Formula & Symmetry & Method & Polycrystalline transverse sound velocity [km/s] & Θ_D (elastic) [K] \\
\hline
Sn2Ge2SeS2Te & P1 & MACE-MPA-0 (machine-learned potential) & 1.445 & 159.4 \\